According to r²SCAN+SOC, the point defect Vac<sub>Gd</sub> (q = 0) in rhombohedral KGdS<sub>2</sub> in R-3m (28-atom cell) (remark: doubtful) has a total magnetization of the cell of 38.87 μ_B, a highest spin magnetic moment among all atomic sites of 6.736 μ_B and a largest orbital moment magnitude on any atom of 0.004 μ_B.

According to DFT-r2SCAN, As substituting for O (2-fold site) in α-V2O5 in Pmmn (1 in 20) has a total magnetization of the cell of 5 μ_B and a highest spin magnetic moment among all atomic sites of 1.009 μ_B.